| Crystal | Space group | System | Functional | Remark | Result | experiment |
|---|---|---|---|---|---|---|
| tetragonal WMn₂Ga | P4/mmm | - | PBEsol | - | stiffness matrix element C12 165.9 GPa; stiffness matrix element C13 166.9 GPa; stiffness matrix element C33 379.3 GPa; stiffness matrix element C44 118.8 GPa; maximum site-projected spin moment 0.368 Bohr magnetons; Poisson's ratio (Hill) 0.286 | - |
| tetragonal Pb₂SSe (110) surface | I4₁/amd | 8.5 Å thin film | r2SCAN | - | ionisation energy 4.77 eV | - |
| tetragonal SrCaTe₄ (100) surface | P4/nbm | 3.4 Å thin film | LDA | doubtful: it includes the strain energy of another functional's geometry | surface energy per unit area 0.66 J/m² | - |
| La3Si2N3O4 | I-4m2 | neutral Cu interstitial, 60-atom cell, from the pure elements | r2SCAN+SOC | - | formation energy E_f 5.42 eV | - |
| CsLiCdO2 | P-1 | - | PBEsol | doubtful: it relaxed to a cell whose proportions differ from the given one's by over 8% | hole effective mass (harmonic mean over directions) 2.287 mₑ; isotropic shear modulus μ (Hill approximation) 14.01 GPa; VRH Young's modulus 38.32 GPa; Poisson's ratio (Hill) 0.368; vL (polycrystal) 3.475 km s⁻¹ | - |
| NbW2Mo5 | I4/mmm | neutral Nb vacancy, 32-atom cell | PBEsol | - | electronic DOS in a window of about ±0.4 eV centered on the Fermi energy 0.606 states/eV per atom | - |
| CaF2-type platinum dialuminide | - | magnesium incorporated on the aluminum sublattice (Mg_{Al}), 1 of 16 replaced | HSE06 | - | electronic DOS in a window of about ±0.4 eV centered on the Fermi energy 0.329 states/eV per atom | - |
| monoclinic AsSe₂ | C2/m | two-dimensional crystal, 1-layer slab | vdW-DF2 | - | average electron effective mass 0.38 mₑ | - |
| Pd5Ag2CuAuSn3 | Cm | - | HSE06 | doubtful: it includes the strain energy of another functional's geometry | ΔH_mix relative to Pd₅Ag₂Cu₂Sn₃ (Imm2) and Pd₅Ag₂Au₂Sn₃ (Imm2) -1.083 meV atom⁻¹ | - |
| monoclinic LaAgCu₂F₈ | C2 | - | LDA | - | computed largest gap near EF 2.540 eV; computed energy gap between occupied and unoccupied states 0.000 eV | - |
| cubic AuInSn | F-43m | - | HISS | doubtful | electronic DOS in a window of about ±0.4 eV centered on the Fermi energy 0.240 states/eV per atom | - |
| tetragonal CaRuBN (100) surface | P4/nmm | 3.6 Å thin film | PBEsol | - | work function 3.22 eV | - |
| monoclinic Ag₂TeS₃ (010) surface | Cc | 5.7 Å thin film | HSE06 | - | electron affinity (EA) 3.39 eV | - |
| cubic Mn₂ZnGa | Fm-3m | - | r2SCAN+rVV10 | - | net spin moment 1.78 μ_B/atom | - |
| tetragonal tin disulfide | P4₂/nmc | - | LDA | - | K0 37 GPa | SnS2 (P-3m1): bulk modulus 27.9 GPa |
| trigonal TaNbW₂Se₈ | P3m1 | vanadium incorporated on the tungsten sublattice (site 2 of 2), 1 of 8 replaced | LDA | doubtful: the cells may differ in a second way, such as a distortion that only some of them made, so their differences needn't come from the stated change | electronic DOS in a window of about ±0.4 eV centered on the Fermi energy 0.477 states/eV per atom | - |